DFT results

formula & symmetry & functional & Fermi-level density of states g(EF) in the presence of SOC [per eV per atom] \\
\hline
TaV₂W₃Mo₆ & Cmmm & DFT-r2SCAN & 0.41 \\